Simulation summary

formula; space group; system; theory; remark; result
CoSi2(110), Co/Si-terminated: cyclo[CH(SiH)CHCHCHCH]* → cyclo[CH(Si)CHCHCHCH]* + H*; -; -; harmonic transition-state theory on r²SCAN+rVV10//rev-vdW-DF2; "the same calculation in rev-vdW-DF2 missed its lab check on barriers; the saddle has no imaginary mode on a rigid slab"; "log10(kf/s⁻¹) at 200 °C 9.0; log10(kf/s⁻¹) at 300 °C 9.9; log10(kf/s⁻¹) at 400 °C 10.6; log10(k_rev/s⁻¹) at 300 °C, per site at unit coverages 7.4"
gas-phase dissociative ionization e⁻ + Cu(nacnac)(NH3) → Cu(nacnac)⁺ + NH3 + 2 e⁻; -; nacnac: N,N'-dimethyl-2,4-pentanediiminato; B2GP-PLYP-D3(BJ)//ωB97X-D3(BJ); "not checked against measurements; spin-contaminated"; thermochemical threshold Eth(0 K) 7.58 eV
W(001)/o-Hf0.5Zr0.5O2/W(001) capacitor with an excess of 6.0 O/nm²; -; mean line of the regular W atoms inside the electrode in a stack; LAK ΔSCF on r²SCAN geometries; "one small model of the interface; the stack has a lower, rebuilt form"; W 4f7/2 CEBE (zero at EF, scale calibrated to one measured line) 31.03 eV
Ir(111) with a terrace F density of 3.9 per nm²; -; etch step *IrF4 + *F → IrF5(g) (the Ir is an adatom, and takes F from the terrace), 1.02 nm² supercell; r²SCAN+rVV10; the open-shell product is less sure; ΔE_ZPE for the reaction to the separated products -0.02 eV
Mn + Hg system (two neutral atoms in free space); -; head-on approach along the lowest potential curve found, at the stated c.m. energy; scalar-relativistic CCSD(T); not checked against measurements; "r_min at 1 eV 2.363 Å; r_min at 3 eV 2.073 Å; r_min at 10 eV 1.748 Å; r_min at 30 eV 1.455 Å; r_min at 100 eV 1.135 Å; r_min at 300 eV 0.881 Å"
reaction Ru(cyclo[C(CH(CH2)(CH3))CHCHC(CH3)CHCH])(chd)* → Ru(chd)* + cyclo[C(CH(CH2)(CH3))CHCHC(CH3)CHCH]* on Ru(10-15); -; chd: 1,3-cyclohexadiene; RPBE//rev-vdW-DF2; this method puts whole depositions too far uphill; reaction energy with each species adsorbed separately -1.58 eV
Si + La system (two neutral atoms in free space); -; lowest state identified, negative values mean the lanthanum end is negative; scalar-relativistic r²SCAN; -; "dipole moment at a separation of 2 Å 4.69 D; dipole moment at a separation of 2.2 Å 5.76 D"
MgO; -; Er(Mg), net charge +1 per defect, number density 1 x 10^20/cm^3, scattering by free charge carriers excluded; PBEsol (partly with r²SCAN force constants) + T-matrix and Boltzmann transport; "the same calculation in r2SCAN missed its lab check on dopants that give free carriers; the defect's scattering is probably a little low"; "phonon thermal conductivity degradation (T = 300 K) 32 %; 300 K thermal resistivity rise due to defects 8.9 m K/kW"
amorphous 4:1:1 indium-gallium-zinc oxide; -; "In atom (with a share of the trapped electrons; neighbours O at 2.12, 2.14, 2.23 and 2.33 Å; nearest metal Zn at 2.57 Å; 2.33 Å from the defect) at interstitial H (charge -1; as a hydroxyl; nearest metals In at 2.3 Å, Zn at 2.4 Å, In at 2.6 Å, In at 2.7 Å and In at 3.4 Å)"; HSE06 ΔSCF on r²SCAN geometries; "not checked against measurements; a learned potential made the glass; it may ionize in a larger cell; metals trap two of the electrons, and in HSE06 such forms are almost never as stable as charge +1; includes a lasting rearrangement of the glass; without the cell's charged background, about 0.2 eV higher per unit of positive charge"; EB(In 3d) − ⟨EB(In 3d, defect-free film)⟩ -0.86 eV
one molecule of O2 on freestanding holey graphene with one carbon hexagon removed and the 6 C atoms bordering the hole exchanged for N; -; bound by physisorption; rev-vdW-DF2 on r²SCAN+rVV10 geometries; -; total magnetic moment μ_tot (spin contribution) 2 μ_B
gas-phase reaction SbCl2(NH2) → SbCl2 + NH2; -; -; a collision-limit estimate on CCSD(T)//PBE0-D3(BJ); not checked against measurements; "upper limit of log10 k∞ (k∞ in s⁻¹) at 200 °C -13.1; upper limit of log10 k∞ (k∞ in s⁻¹) at 300 °C -7.8; upper limit of log10 k∞ (k∞ in s⁻¹) at 400 °C -4.1"
C2H2* → CHC* + H* on the Si-terminated tetragonal WSi2(112) surface; -; -; harmonic transition-state theory on RPBE//rev-vdW-DF2; -; "log10(kf/s⁻¹) at 200 °C 4.9; log10(kf/s⁻¹) at 300 °C 6.4; log10(kf/s⁻¹) at 400 °C 7.4; log10(k_rev/s⁻¹) at 300 °C, per site at unit coverages 2.1; log₁₀ of the surface reaction probability per collision from the gas phase at 300 °C 0.0"
gas-phase reaction Hf(NiPr2)4 → HfH(NiPr2)3 + iPrN=CMe2; -; -; ωB97M-V//PBE0-D3(BJ); not checked against measurements; "ΔH_rxn at 298 K 136.4 kJ mol⁻¹; Gibbs free energy of reaction at 298 K and 1 bar 66 kJ mol⁻¹; Gibbs free energy of reaction at 500 K and 1 bar 19 kJ mol⁻¹; Gibbs free energy of reaction at 700 K and 1 bar -27 kJ mol⁻¹"
ZnGaInO4; No. 10; Hf(In)–V(Ga), Ga and Zn ordered in rows, charge -1, spin 1/2, on the In site with 6 O at a mean 2.19 Å, about C1 symmetry, nucleus: O with 2 Zn at 1.96 Å and 1 Ga at 2.17 Å, with the most spin; PBEsol on HSE06 geometries; -; "a_iso(¹⁷O) -21.4 MHz; ¹⁷O anisotropic hfi parameter (A∥ − a)/2 -81.2 MHz; nuclear quadrupole coupling constant of ¹⁷O -7.30 MHz; local spin population from Voronoi analysis 0.564 electrons"
reaction MoCl2* + H* → MoCl* + HCl* on Si-terminated Mo3Si(110); -; -; harmonic transition-state theory on rev-vdW-DF2; this method missed its lab check on barriers; "lg(kf/s⁻¹) at 200 °C, site-normalised, unit coverages 2.8; lg(kf/s⁻¹) at 300 °C, site-normalised, unit coverages 4.8; lg(kf/s⁻¹) at 400 °C, site-normalised, unit coverages 6.2; log10(k_rev/s⁻¹) at 300 °C, per site at unit coverages 12.2"
gas-phase reaction Ta(N(CH3)2)5 → Ta(CH3NCH2)(N(CH3)2)3 + HN(CH3)2; -; -; optB88-vdW//PBE0-D3(BJ); the same calculation in ωB97M-V missed its lab check on main-group barriers; activation enthalpy at 298 K (one step) 130.0 kJ mol⁻¹